Computed values

| formula | space group | method | remark | result |
|---|---|---|---|---|
| FeRhPt6 | P4/mmm | DFT-r2SCAN | - | G 92.2 GPa; E-modulus 247 GPa; Poisson ratio 0.34; mass per unit volume 18.6 g/cm3; bulk modulus 253 GPa; elastic anisotropy index Aᵁ 0.44 |
| VFe4Au | F-43m | r²SCAN + SOC | - | spin magnetization μ₀M 1.14 T |
| Tl2Sn(PO4)2 | P-3 | r²SCAN + SOC | - | magnitude of the valence-band spin splitting 0.00 meV; k-linear spin-splitting coefficient of the valence band 0.00 eV Å; SOC-induced conduction-band spin splitting 0.00 meV; conduction-band spin-splitting coefficient α 0.00 eV Å |
| HfFeCoSi2 | I-4m2 | DFT-r2SCAN | metallic, and in good metals electrons carry most of the heat | bulk-to-shear modulus ratio 1.74; longitudinal speed of sound 6.43 km/s; transverse elastic wave velocity v_t 3.67 km/s; mean sound velocity v_m 4.07 km/s; Debye characteristic temperature 513 K; theoretical minimum κ_L 1.4 W/mK |
| Y2HfIr4Ga3 | P-4m2 | DFT-r2SCAN | - | ε″ (interband, 3 eV) 14; ε″ (interband, 5 eV) 8.7 |
| La4MgPd | F-43m | DFT-r2SCAN | - | mean atomic volume 32 Å^3/atom |
| Ba6PdS5 | C2/m | r²SCAN + SOC | - | magnitude of the valence-band spin splitting 0.00 meV; k-linear spin-splitting coefficient of the valence band 0.00 eV Å; SOC-induced conduction-band spin splitting 0.00 meV; conduction-band spin-splitting coefficient α 0.00 eV Å |
| CaIr2O6 | P-31m | DFT-HSE06 | - | smallest principal electron effective mass 8.3 m₀; maximum electron effective mass m*_e,max over all directions 10 m₀; m*_DOS (electrons) 12 m₀; conduction band effective density of states N_c at 300 K 1e+21 cm^-3; hole effective mass m_p* 3.7 m₀; m_h* in the lightest direction 3.1 m₀ |